Computed values

crystal	symmetry	functional	calculated lowest direct bandgap [eV]
InAlPAs	Pmm2	PBE0	2.289